Computed values

Mo-substituted rutile GeO2 (P42/mnm) ([Mo] = 1.5×10²¹ cm⁻³, 4.17% of Ge sites), neutral dopants arranged periodically, fixed undoped r2SCAN cell, without spin-orbit interaction by TASK on r²SCAN geometries (remark: not checked against measurements) → Mo-projected weight of the conduction-band edge 0.6 %, CBM spin splitting (minority − majority) 0.024 eV
Ge-Ge bond oxidation by aqueous H2O2 in wet etching of germanium (modeled as a Ge(OH)2F-GeH3 cluster), 3 additional explicit water molecules, 1 M etchant, stepwise oxidation, alternative to the lowest pathway found by ωB97M-V/SMD//B3LYP-D4 (remark: this method missed its lab check; ωB97M-V's barriers for Ge and SiGe are far above those from measured etch rates) → overall free-energy barrier ΔG‡ (25 °C, largest climb from the reactants or any earlier minimum) 117.3 kJ/mol
adsorbate-free Mo(110), loss peak (mostly the antisymmetric C-H stretch of CH3 bonded to Si) in the infrared difference spectrum (after less before, reacting groups only, field normal to the surface, 20 cm-1 line width) of the step Cl* + SiMe3* → SiMe3Cl (earlier: SiMe3Cl dissociates at its bond to Cl), slab model with a cell area of 1.1 nm² by r²SCAN+rVV10 (remark: such values missed their lab check in r2SCAN+rVV10; the product may have lower forms) → harmonic vibrational wavenumber ν̃ 3083 cm⁻¹
thermal ALD cycle NiCl2 → purge → SiH2I2 → purge for NiSi on the Ni/Si-terminated (111) surface of NiSi, doses: 10 Pa for 2 s then 100 Pa for 10 s, with 5 s purges by a mean-field microkinetic model on r²SCAN+rVV10//rev-vdW-DF2 (worse than guessing on published processes) (remark: this model missed its lab check; growth may be false or begin too cold, as the functionals may put it too far downhill; growth from the precursor alone may be false; some by-products' volatility is assumed; self-limited growth; the amount may depend on the film's assumed reach; the deposit may be partly another silicide or the metal) → net Ni atom uptake per ALD cycle at 400 °C 12 atoms/nm², net Si atom uptake per ALD cycle at 400 °C 15 atoms/nm²
Co(CO)2(NO)* fragmentation step giving Co(CO)(NO)* + CO* on a CoAl(110) slab with an Al/Co mixed termination by harmonic transition-state theory on rev-vdW-DF2 (remark: this method missed its lab check on barriers; a ligand is bound by another atom than usual) → log10(k_rev/s⁻¹) at 300 °C, per site at unit coverages 6.7
amorphous Al2O3 with 7.2 OH groups/nm², O atom (bonded to C and Hf; one of 3 alike) of intact adsorbed Hf(OEt)4, 0.45 nm⁻² coverage by HSE06 ΔSCF on r²SCAN+rVV10 geometries (remark: its lab check passed, but had no case like this; one small patch, and a learned potential made the glass; the surface is metastable, as it has a lower form; a bond of the surface opens) → O 1s binding energy (referenced to the vacuum level of the adsorbate-free surface, calibrated to one measured line) 535.35 eV, ΔBE(O 1s) vs. the substrate peak -0.64 eV
Cl-covered Rh(100) at a coverage of 0.9 Cl atoms/nm², starting from the clean surface, removal of one surface atom as Rh(g), in-plane supercell area: 1.15 nm2 by RPBE//r²SCAN+rVV10 (remark: not checked against measurements; an upper bound) → lowest removal energy found among the sites, with any ligands supplied by the surface 5.27 eV
HfS2 (P-3m1) with Br on 1.04% of the S sites (3.1×10²⁰ cm⁻³), bulk layered crystal, periodic array of neutral dopants, at the undoped r2SCAN+rVV10 lattice by r²SCAN on r²SCAN+rVV10 geometries (remark: the same calculation in HSE06 missed its lab check) → relative shift in the optical (conductivity) effective mass caused by the spin–orbit interaction (undoped host, rigid-band model, matched electron concentration) 0.0 %
bare Ag(111) substrate, ordered monolayer of the phosphonic acid C7H9O3P (R-PO(OH)2 → RPO3H* + ½ H2, R = benzyl), 2-molecule cell, 3.97 molecules/nm² by optB88-vdW on rev-vdW-DF2 geometries (remark: not checked against measurements) → per-molecule reaction energy ΔEr (from the uncoated surface and gaseous reactant, ΔEr < 0 favorable) -1.77 eV
C on Ga's site with added H near the interface of Al2O3 on GaN(0001), 5.9 Å from the Al2O3/Ga-face GaN(0001) interface (interface 1), on the GaN side by DFT-HSE06 (remark: one site in one model) → total spin magnetization in charge state 0 0.00 Bohr magnetons
amorphous phase of In-Ga-Zn-O with 1:1:4 cation stoichiometry, O atom (bonded to 1 In and 3 Zn at 1.91 to 2.16 Å), defect-free, melt-quenched sample 5 by r²SCAN with semicore states (remark: such values missed their lab check; a learned potential made the glass) → ¹⁷O quadrupole coupling constant (C_Q) -3.03 MHz
α-cristobalite SiO2(101) with 4.9 single silanols per nm², etch step (*O)3Si(OH) + HF(g) + HF(g) → (*O)3SiF + HF(g) + H2O(g) (HF replacing OH, with a second HF as the proton's relay), 1.63 nm² cell by rev-vdW-DF2//r²SCAN+rVV10 (remark: r2SCAN+rVV10 missed its lab check on barriers) → energy barrier from the adsorbed state 0.92 eV
gaseous Hf(NH2)Cp2Cl by ωB97X-D3(BJ) → permanent dipole moment 3.68 D
amorphous phase of In-Ga-Zn-O with 10:1:1 cation stoichiometry, 10 non-hydroxyl O atoms (those within 4 Å of the defect) at interstitial H (charge +1; as a hydroxyl; nearest metals In at 2.7 Å, In at 2.7 Å, In at 2.7 Å, In at 3.2 Å and In at 3.2 Å) by DFT-r2SCAN (remark: not checked against measurements; a learned potential made the glass; the structure isn't a minimum in HSE06; without the cell's charged background, about 0.2 eV higher per unit of positive charge) → mean O 1s ΔBE (initial state, same atoms, defective minus defect-free) 0.14 eV
defective SrZrO3 in the perovskite structure with 1 O vacancy and 1 Zr-site Mg per 8 f.u., most favorable arrangement found, cell and ions relaxed, space group P1, pseudo-cubic axes with a ≤ b ≤ c, monodomain fixed-strain response at 0 K by DFT (LDA) (remark: the same calculation in r2SCAN+rVV10 missed its lab check) → mean static relative permittivity 27.8, static k-value in the a direction 31.4, b-axis static dielectric constant 26.1, c-axis static dielectric constant 26.0
Fe replacing In near the interface of an amorphous HfO2 layer on amorphous In2O3, 3.0 Å into the a-In2O3 from interface 1 by DFT-HSE06 (remark: one site in one model; a metastable level; the glass itself may hold the carrier; includes a wider rearrangement of the stack; involves a charge at which the stack's own anions bond to each other) → (+2/+1) charge transition level above the a-In2O3 VBM 1.85 eV
gas-phase reaction AlH(CH3)(OH) + H2O → AlH(OH)2 + CH4 by PBE0-D3(BJ)//ωB97X-D3(BJ) → ΔHr(T = 298 K) -133.1 kJ/mol
amorphous phase of In-Ga-Zn-O with 1:1:2 cation stoichiometry, Zn atom (bonded to 4 O; 3.39 Å from the defect) at interstitial H (charge -1; as a hydroxyl; nearest metals Zn at 2.5 Å, Zn at 2.5 Å, Zn at 2.7 Å, Ga at 2.8 Å and In at 3.1 Å) by DFT-r2SCAN (remark: such values missed their lab check; a learned potential made the glass; it may ionize in a larger cell; metals trap two of the electrons, and in HSE06 such forms are almost never as stable as charge +1; includes a lasting rearrangement of the glass) → electric quadrupole interaction constant C_Q(⁶⁷Zn) 20.0 MHz, η (EFG) 0.54
the aqueous oxidation of the Si-Ge bond of SiH2(GeH3)-GeH3 (a cluster model of SiGe) by HO2⁻, no further explicit waters, etchant at 1 mol/L, multistep oxidation by ωB97M-V/SMD//B3LYP-D4 (remark: this method missed its lab check; no saddle was found, so a constrained structure stands in for it; with so few waters the separated reactants lie too high, so the etchant seems too reactive) → relative Gibbs energy of TS1 (Si-O formation, 25 °C, separated reactants taken as zero) 27.9 kJ/mol
interstitial H in the Al2O3/Si(001) interface region, 0.2 Å into the amorphous Al2O3 from interface 1, the upper (001) face of Si against Al2O3, bonded to 1 O at charge +1, bonded to 1 Si at charge -1 by DFT-HSE06 (remark: one site in one model) → total spin magnetization in charge state -1 0.00 Bohr magnetons, nearest-neighbor distance of the H atom, to Si, charge state -1 1.490 angstrom, IAO charge on the hydrogen atom (q = -1) -0.15 e
bare MgO(100) surface, N atom (bonded to 2 C and Si, and to Mg of the surface) of intact adsorbed SiH3(NMe2), 0.71 nm⁻² coverage by HSE06 ΔSCF on r²SCAN+rVV10 geometries (remark: not checked against measurements) → core-level N 1s binding-energy shift (relative to N bonded to 2 C and Si in gaseous SiH3(NMe2)) -1.33 eV
hafnium carbide in #225, vacancy-mediated migration of Rh, substituting for C, as a complex with a vacant C site by RPBE on r²SCAN geometries (remark: not checked against measurements) → solute–vacancy binding energy (positive = attractive) 0.29 eV
amorphous In-Ga-Zn oxide (In:Ga:Zn = 2:1:1), In atom (bonded to 5 O; 2.97 Å from the defect) at an O vacancy with one H 2.2 Å away (charge -1; as H on metal; the missing O was bonded to 1 In and 2 Ga; the metals nearest to the vacant site are Ga at 1.0 Å, Ga at 1.8 Å, In at 2.7 Å, In at 3.0 Å and Zn at 3.4 Å) by LAK on r²SCAN geometries (remark: such values missed their lab check, which had only other elements; a learned potential made the glass; metals trap two of the electrons, and in HSE06 such forms are almost never as stable as charge +1) → quadrupole coupling constant C_Q of ¹¹⁵In 181 MHz
a shorted capacitor of wurtzite ZnO (0001) between N-ended WN(0001) electrodes, 8 cation planes thick, NiAs-type WN strained to fit the film, abrupt single-domain model by RPBE on r²SCAN+rVV10 geometries (remark: not checked against measurements; an electrode reconstructed; a band edge is near the Fermi level in r2SCAN+rVV10, so carriers may spill into the film) → internal electric field along the film normal (positive along the polarization) 1.5 MV/cm
β-Si3N4(0001) (Cl: 6.0 nm⁻², NH: 6.0 nm⁻²), etch step (*N)2(*NH)SiCl + HF(g) + H2O(g) → (*N)2(*NH)SiF + HCl(g) + H2O(g) (HF replacing Cl, with H2O as the proton's relay), lateral cell size: 1.50 nm² by HSE06-D3(BJ)//r²SCAN+rVV10 (remark: r2SCAN+rVV10 missed its lab check on barriers) → activation energy Ea with respect to the adsorbed reactant state 1.48 eV, ETS (relative to separated reactants) 0.85 eV, Ea,rev (from adsorbed products) 1.98 eV, effective barrier (largest energy rise from an earlier to a later state along the pathway, including desorption) 1.48 eV
wurtzite gallium nitride in #186, defect pair of a Li dopant on a Ga site and an interstitial H atom, charge 0, spin 1/2, about Cs symmetry, nucleus: N with 4 Ga at 1.94 to 1.96 Å, 3.0 Å from the atom with the most spin, mean of 2 alike by r²SCAN on HSE06 geometries → CQ(¹⁴N) 0.29 MHz, Voronoi spin population of the atom 0.056 electrons
ZnSe (F-43m) at 6.25% Br occupancy of the Se site (1.4×10²¹ Br atoms per cm³), neutral dopants arranged periodically, fixed undoped r2SCAN cell, without spin-orbit interaction by DFT-r2SCAN (remark: the same calculation in HSE06 missed its lab check) → calculated change in Eg on adding as many electrons to the undoped host in jellium -0.029 eV
amorphous In-Ga oxide (In:Ga = 1:5), O atom (neighbours Ga at 1.77 Å (which has 4 O), Ga at 1.78 Å (4 O); 2.34 Å from the defect) at interstitial H (charge -1; as H on metal; nearest metals In at 1.7 Å, Ga at 2.3 Å, Ga at 2.7 Å, Ga at 2.9 Å and Ga at 3.0 Å) by DFT-r2SCAN (remark: not checked against measurements; a learned potential made the glass; usually not the lowest form at this charge; includes a lasting rearrangement of the glass; without the cell's charged background, about 0.2 eV higher per unit of positive charge; with the core hole its sign may differ) → initial-state O 1s core-level binding energy shift relative to the O average in the defect-free film -1.16 eV, O 1s binding energy shift in the initial-state approximation, relative to the same atom without the defect -1.13 eV
SiH3(NiPr2) adsorbed on the W(110)(2×1)-O surface with O in threefold hollows at 1/2 ML, non-dissociative adsorption, θ = 0.88 nm⁻² by vdW-DF2 (remark: at best metastable, as a reacted form is lower in r2SCAN+rVV10) → shortest H(adsorbate)-W(surface) bond length 2.05 angstrom
N at the O site near the Al0.25Ga0.75N(0001) interface with Al2O3 on top, a-Al2O3 on Ga-face Al0.25Ga0.75N(0001), interface 1, 1.0 Å into the a-Al2O3, 2 Al + 1 Ga neighbours by TASK (remark: one site in one model; one charge is only metastable; the glass itself may hold the carrier; not converged with the cell's size; the same calculation in HSE06 missed its lab check) → energy of the +1/0 transition level relative to the valence-band edge of Al0.25Ga0.75N -0.13 eV
otherwise H-terminated Ge(001)-(2×1), reaction GeH2* → Ge* + H2(g) (elimination from an adsorbed fragment; the group's H leaves with one of its own H atoms) bridging neighbouring atoms of two dimers in one row (Ge and Ge), 2.56 nm² simulation cell by rev-vdW-DF2//r²SCAN+rVV10 (remark: not checked against measurements) → ΔE to the non-interacting products (reaction energy) 0.30 eV, E_rxn, adsorbed final state, no desorption 0.28 eV, product desorption energy 0.02 eV
gaseous NbPhF4, name: tetrafluoro(phenyl)niobium by ωB97M-V without VV10//ωB97X-D3(BJ) → total dipole moment 2.99 D